Calculated properties

MnGeN2 (space group P63/mmc) by PBEsol (remark: without LO-TO splitting) -> highest zone-center phonon frequency 692 cm-1
NaCrSe2 (space group P-3m1) by LDA (remark: without LO-TO splitting) -> highest zone-center phonon frequency 271 cm-1